Computed values

When a magnesium dopant on a hafnium site paired with a sulfur dopant on an oxygen site in monoclinic hafnium dioxide [P21/c] (charge +4, at a 3-fold site of O, C1 symmetry, local vibrational mode: the 2nd highest of 2) is calculated with r2SCAN (remark: its lab check passed, but had no case like this), the harm. freq. is 995 cm^-1 and the harmonic LVM frequency with the defect's S as S-34 instead of S-32 is 988 cm^-1.

We ran harmonic transition-state theory on optB88-vdW//rev-vdW-DF2 on the reaction HI* → H* + I* on Mo(110) precovered with 1.8 CH2CHCHCH2 per nm² (1.12 nm² cell) (remark: the same calculation in rev-vdW-DF2 missed its lab check on clean surfaces' barriers; the layer has a lower arrangement that the search missed; the saddle is mainly another motion than the bond's breaking) and found that its log10 of the forward rate coefficient in s⁻¹ at 200 °C is 11.3, its log10 of the forward rate coefficient in s⁻¹ at 300 °C is 11.5, its log10 of the forward rate coefficient in s⁻¹ at 400 °C is 11.6 and its log10 of the backward rate constant in site⁻¹ s⁻¹ at 300 °C and unit coverages is -10.7.

We ran PBEsol on the O adatom on the (110) surface of tungsten [Im-3m] (unreconstructed vicinal (5 4 -1) face with terraces 11.6 Å across, ledges along [1-11] decorated with one O per 8.2 Å, each binding to 2 W of the edge row) (remark: converged only to about 0.04 eV) and found that its work function change relative to the clean surface is 0.23 eV.

When NH2 on Ti5Si3(0001) with mixed Si/Ti termination (in-plane cell area 1.44 nm²) is calculated with optB88-vdW//rev-vdW-DF2 (remark: not checked against measurements), the ΔEf per adsorbate at 11.1 nm^-2 vs. NH3(g) and H2(g), mean is -0.52 eV.

When an O atom (bonded to 1 Si at 1.57 Å and 1 Hf at 2.00 Å with an angle of 152°; 3.1 Å from the defect's centre; 1.5 Å into the amorphous SiO2 from the interface) at an O vacancy with added 2 H (charge -2; 1.2 Å into the monoclinic HfO2 from the interface) in a stack of monoclinic HfO2(001) on amorphous SiO2 is calculated with PBEsol ΔSCF on HSE06 geometries (remark: atoms' shifts narrowly missed their lab check; one small model of the interface; includes this model's interface dipole), the O 1s binding energy shift with respect to the average peak position within the monoclinic HfO2 without the defect is -0.63 eV, the O 1s initial-state BE shift relative to the average for atoms inside pristine monoclinic HfO2 is -1.40 eV and the final-state contribution to the O 1s core-level shift relative to the average line inside defect-free monoclinic HfO2 is 0.77 eV.

We ran rev-vdW-DF2 on an ordered monolayer of the thiol C11H22S (R-SH → RS* + ½ H2, R = undec-10-enyl) on unmodified gold (111) (5.49 × 10¹⁴ molecules/cm², 2 per cell) (remark: without the metal adatoms that real thiolates bind; without the herringbone reconstruction) and found that its number of gauche defects in the chains is 0 per cell, its average number of bonds to the surface is 2 per molecule and its average S(molecule)–Au(surface) bond distance is 2.52 angstrom.

We ran LAK on r²SCAN geometries on an O atom (bonded to 2 Ga and 1 Zn; 2.77 Å from the defect) (the higher in coupling of 2 such) at an O vacancy holding two H (charge 0; as two H on metals; the missing O was bonded to 1 Ga and 3 Zn; nearest metals Zn at 1.6 Å, Ga at 2.0 Å, Zn at 2.2 Å, Zn at 2.3 Å and Ga at 3.3 Å) in amorphous Ga-Zn oxide (Ga:Zn = 1:5) (remark: such values missed their lab check; a learned potential made the glass) and found that its C_Q(¹⁷O) is 4.81 MHz.

When the reaction Ru(cymene)(tmm)* + O* → Ru(CH2C(CH)CH2)(cymene)* + OH* on Ru(0001) precovered with 7.5 O per nm² (1.59 nm² cell, cymene: p-cymene, tmm: trimethylenemethane) is calculated with rev-vdW-DF2 (remark: this method missed its lab check on clean surfaces' barriers; the clean surface's cell may differ in width), the ΔΔE_TS (covered − clean, each vs. gas phase) is 0.56 eV.

When gaseous MgCp(OSiMe3) (name: (cyclopentadienyl)(trimethylsiloxo)magnesium) is calculated with ωB97M-V//ωB97X-D3(BJ), the energy change of the cation on relaxation from the neutral geometry (with rearrangement) is -0.42 eV.

We ran r2SCAN on an In atom (with a share of the trapped electrons; neighbours O at 2.10, 2.29, 2.37 and 2.45 Å; H at 2.22 Å; nearest metal Ga at 2.71 Å; 1.76 Å from the defect) at an O vacancy with one H 2.8 Å away (charge -1; as H on metal; the missing O was bonded to 2 In and 2 Ga; the metals nearest to the vacant site are In at 1.8 Å, Ga at 1.9 Å, In at 2.2 Å, Ga at 2.5 Å and Ga at 3.6 Å) in indium gallium oxide (amorphous, 2 In per 1 Ga) (remark: a learned potential made the glass; metals trap two of the electrons, and in HSE06 such forms are almost never as stable as charge +1; includes a lasting rearrangement of the glass) and found that its change in s-orbital occupation in the atomic sphere relative to the same atom in the defect-free structure is 0.14.

When an isolated Ru adatom on 2 ML of pseudomorphic Ti on Ta(110) is calculated with PBEsol (remark: not checked against measurements; the program warned about an electronic state; the added element's arrangement is assumed), the lowest hopping diffusion barrier is 0.476 eV.

We ran r²SCAN+rVV10 on a wurtzite ZnO(0001) film sandwiched between C-terminated TiC(111) electrodes under short-circuit conditions (tFE = 8 cation layers, B1-TiC strained to the FE lattice, abrupt monodomain model, layer 1 at the interface P points away from) (remark: not checked against measurements; the electrode is strained by up to 5.7%; an electrode reconstructed) and found that its layer-averaged cation Bader charge (cation layer 1) is 1.24 e, its layer-averaged cation Bader charge (cation layer 2) is 1.24 e, its layer-averaged cation Bader charge (cation layer 3) is 1.25 e, its layer-averaged cation Bader charge (cation layer 4) is 1.26 e, its layer-averaged cation Bader charge (cation layer 5) is 1.26 e and its layer-averaged cation Bader charge (cation layer 6) is 1.27 e.

When an antimony dopant on a gallium site in monoclinic gallia (charge +1, spin 1/2, on the Ga site with 6 O at a mean 2.00 Å, about Cs symmetry, nucleus: Ga with 4 O at 1.82 to 1.89 Å, 3.51 Å from the atom with the most spin, mean of 3 alike) is calculated with HSE06 (remark: this charge is never the stable one; the isotropic part lacks core polarization), the smallest-magnitude principal value of the ⁶⁹Ga hyperfine tensor is 25.0 MHz, the middle principal value of A(⁶⁹Ga) by magnitude is 25.4 MHz and the principal value of A(⁶⁹Ga) with the greatest magnitude is 29.1 MHz.

When CH3 on Si-terminated NiSi2(111) with 9.5 Cl atoms per nm² preadsorbed (in-plane cell area 1.15 nm²) is calculated with r²SCAN+rVV10//rev-vdW-DF2 (remark: the same calculation in rev-vdW-DF2 missed its lab check on clean surfaces; the surface itself rearranges; the layer rearranges into a higher form than its reference, and a lower one may exist), the adsorption energy E_ads (negative = bound) is -1.63 eV and the change in adsorption energy relative to the clean surface (positive = weaker binding) is 1.07 eV.

When an oxygen dopant on a nitrogen site paired with hydrogen in an interstitial position in h-boron nitride [P63/mmc] (at the measured lattice, charge +1, Cs symmetry, local vibrational mode: the only one, mainly a stretch of B-H) is calculated with RPBE, the harmonic vibrational frequency (96-site supercell, single k-point) is 1825 cm^-1.

We ran HSE06 on an aluminum dopant on a silicon site paired with an yttrium dopant on a zirconium site in zircon (ZrSiO4) (charge -1, spin 1/2, about Cs symmetry, nucleus: O with 1 Si at 1.63 Å and 2 Zr at 2.13 to 2.31 Å, 2.74 Å from the atom with the most spin, mean of 2 alike) and found that its p-projected spin magnetization within the atom's PAW sphere is 0.029 electrons.

When a surface N atom (bonded to 5 Ti, and to Al of the adsorbate; level with the adsorbate-free surface's top heavy atom) beside the adsorbed product of the step AlEt3 → AlEt2* + Et* on bare, unpassivated (100) TiN (surface coverage 0.86 nm⁻²) is calculated with PBEsol ΔSCF on r²SCAN+rVV10 geometries (remark: its lab check passed, but had no case like this; the product may have lower forms), the N 1s core-level binding energy relative to EF (calibrated against one experimental peak) is 397.38 eV and the ΔEB(N 1s) relative to the substrate line is -0.05 eV.

When fluorinated α-Al2O3(0001), with 15.3 bridging F per nm², after adsorbing 4.4 HF per nm² (1.37 nm² cell) is calculated with rev-vdW-DF2//r²SCAN+rVV10 (remark: a rebuilt layer, which a real surface needn't reach), the shift of the vacuum level from the unmodified surface, relative to the potential deep in the slab is 0.19 eV.

We ran transition-state theory with Eckart tunneling on r²SCAN-D4//ωB97X-D3(BJ) on the ligand redistribution SiCl3CH3(g) + Al(CH3)3(g) → SiCl2(CH3)2(g) + Al(CH3)2Cl(g) (remark: not checked against measurements) and found that its log₁₀ of the second-order rate constant (cm³ molecule⁻¹ s⁻¹) in the infinite-pressure limit at 100 °C is -26.5, its log₁₀ of the second-order rate constant (cm³ molecule⁻¹ s⁻¹) in the infinite-pressure limit at 200 °C is -24.1, its log₁₀ of the second-order rate constant (cm³ molecule⁻¹ s⁻¹) in the infinite-pressure limit at 300 °C is -22.6 and its log₁₀ of the second-order rate constant (cm³ molecule⁻¹ s⁻¹) in the infinite-pressure limit at 400 °C is -21.5.

When gaseous BH(OH2) (name: aquahydridoboron) is calculated with binary-encounter-Bethe (BEB) theory on G0W0 levels//ωB97X-D3(BJ) (remark: not checked against measurements; a structure keeps a stray imaginary mode), the ionization rate constant Kiz for Maxwellian electrons at Te = 2 eV is 1e-15 m³/s, the ionization rate constant Kiz for Maxwellian electrons at Te = 3 eV is 4.5e-15 m³/s, the ionization rate constant Kiz for Maxwellian electrons at Te = 5 eV is 1.7e-14 m³/s and the ionization rate constant Kiz for Maxwellian electrons at Te = 10 eV is 5.9e-14 m³/s.

We ran r²SCAN + harmonic transition-state theory on a single O atom inserted into amorphous Ru50Zr50 (avg. over cells, w/o tunneling) (remark: not checked against measurements; a most stable site has a host atom moved to another place, and a lower one may have been missed; for H in metallic glasses such barriers are mostly above the measured ones; a learned potential made the glass; may be off by several orders of magnitude) and found that its log₁₀ D (D in m²/s) at 25 °C is -42.4, its log₁₀ D (D in m²/s) at 100 °C is -35.2 and its log₁₀ D (D in m²/s) at 400 °C is -22.5.

When the reaction OH* + H2O2 → OOH* + H2O (surface group's replacement) on hydroxylated anatase TiO2(001) with 4.7 terminal OH/nm² (A = 1.28 nm² per surface cell) is calculated with r²SCAN+rVV10, the d(H–O) at the TS (bond formed) is 1.35 angstrom, the d(Ti–O) at the TS (bond formed) is 2.13 angstrom, the transition-state interatomic distance of the O–H bond broken in the reaction is 1.13 angstrom, the transition-state interatomic distance of the Ti–O bond broken in the reaction is 2.26 angstrom and the minimum possible magnitude of the imaginary frequency at the saddle point is 474 cm^-1.

When an O atom (bonded to 3 In; 3.95 Å from the defect) at interstitial H (charge -1; as a hydroxyl; nearest metals Zn at 2.4 Å, Zn at 2.4 Å, In at 2.6 Å, In at 2.7 Å and Ga at 3.1 Å) in a-In–Ga–Zn–O with cation ratio In:Ga:Zn = 5:1:6 is calculated with HSE06 on r²SCAN geometries (remark: such values missed their lab check; a learned potential made the glass; it may ionize in a larger cell; metals trap two of the electrons, and in HSE06 such forms are almost never as stable as charge +1), the C_Q(¹⁷O) is 5.16 MHz.

When vacancy-mediated tin diffusion in Ti2AlN [P63/mmc] (Al-site substitutional–vacancy pair, vacancy also on the Al site) is calculated with RPBE on r²SCAN geometries (remark: not checked against measurements), the solute–vacancy binding enthalpy at 0 K (positive when the pair is bound) is 0.26 eV.

When ZnO:H (P6₃mc) with [H] = 5.9×10²⁰ cm⁻³ (1.39% of O sites) (without spin-orbit coupling, periodic arrangement of neutral dopant atoms, undoped bulk r2SCAN cell dimensions) is calculated with LAK on r²SCAN geometries (remark: not checked against measurements), the Fermi level relative to the conduction band minimum in the rigid-band model of the undoped host with the same number of electrons is 0.835 eV and the electronic density of states at EF from the undoped band structure, rigidly filled with the same number of conduction electrons is 1.4e+21 per eV per cm³.

When the band of the bend of OH bonded to Ga (mixed with the bend of OH bonded to Ga and In; bend of OH bonded to two Zn; one mode per cell) at the reacting site after the step O-AlCl2* + H2O → O-AlCl(OH)* + HCl (earlier: AlCl3 monomer binds at O-H and loses Cl as HCl) on amorphous InGaZnO4 surface carrying 6.9 × 10¹⁴ OH/cm² (in-plane cell area of 1.2 nm²) is calculated with r²SCAN+rVV10 (remark: not checked against measurements; one small patch, and a learned potential made the glass; noisy force constants; the product may have lower forms), the out-of-plane IR intensity per cell is 11 km/mol.

We ran PBEsol on a single Ti adatom on one-layer WS2 (remark: the same calculation in r2SCAN+rVV10 missed its lab check on metal adatoms; a closer site of lower spin may have been missed; the adatom is metastable, as it's lower once it enters or rearranges the surface) and found that its Eb of the adatom relative to the free atom (negative = bound) is -2.516 eV.

When the band of the symmetric C-H stretch of CH3 bonded to Si (2 modes per cell) at the reacting site after the step O-H* + SiMe3(OEt) → O-SiMe2(OEt)* + CH4 on amorphous SiO2 surface carrying 4.1 × 10¹⁴ OH/cm² (in-plane cell area of 1.5 nm²) is calculated with r²SCAN+rVV10 (remark: such values missed their lab check in r2SCAN+rVV10; one small patch, and a learned potential made the glass; the product may have lower forms), the harmonic freq. (intensity-weighted avg.) is 3029 cm^-1, the anharmonic frequency (Morse estimate) is 2904 cm^-1 and the harmonic frequency of the deuterated isotopologue (D replacing H) is 2177 cm^-1.

When vacancy-mediated ruthenium diffusion in trinickel silicide [Pm-3m] (Ni-substitutional, in a pair with V_Ni, rich limits at Δμi = 0 or zero vacancy formation energy, whichever is reached first, without other compounds) is calculated with RPBE on r²SCAN geometries (remark: the same calculation in r2SCAN missed its lab check; an upper bound; diffusion in real samples may be far faster), the Ea for diffusion, equilibrium cv, Ni-rich is 2.36 eV and the Ea for diffusion, equilibrium cv, Si-rich is 1.79 eV.

When the reaction Al(EtCp)Cl2* → AlCl2* + (EtCp)* on Al/Ru-terminated RuAl(110) is calculated with RPBE//rev-vdW-DF2 (remark: this method puts whole depositions too far uphill; an adsorbate's ring lies on the surface, and has nearly left its metal), the reaction energy at infinite separation of the adsorbed species is -0.28 eV.

When a parallel bilayer of H-WTe2 on HfS2 with its upper layer shifted 7/12 of the cell's long diagonal from AbC CaC stacking (sites lettered from the bottom, anions in capitals, strained to a common lattice, AbC AbA is at 1/3) is calculated with r²SCAN+rVV10 (remark: not checked against measurements; rough, as the gap is nearly or fully closed), the energy relative to AbC AbA stacking is 12.46 meV per unit cell, the interlayer separation measured between the facing planes of atoms is 3.394 angstrom and the electrostatic potential offset between vacuum plateaus (top minus bottom) is 273.2 mV.

We ran HSE06 on r²SCAN geometries on an O atom (neighbours Ga at 1.86 Å (which has 3 O), In at 2.13 Å (6 O), In at 2.17 Å (6 O); 2.97 Å from the defect) at an O vacancy holding one H (charge 0; as H on metal; the missing O was bonded to 2 In and 1 Ga; nearest metals Ga at 2.0 Å, In at 2.0 Å, In at 2.1 Å, In at 3.7 Å and Ga at 3.7 Å) in indium gallium oxide (amorphous, 1 In per 1 Ga) (remark: not checked against measurements; a learned potential made the glass; it may ionize in a larger cell; this form is never the stable one in HSE06) and found that its ¹⁷O isotropic hyperfine coupling constant is -74.6 MHz, its ¹⁷O hyperfine coupling Axx (smallest-magnitude principal value) is -66.6 MHz, its ¹⁷O hyperfine tensor eigenvalue of second-largest magnitude is -67.1 MHz and its ¹⁷O HFC tensor principal value of greatest magnitude is -90.1 MHz.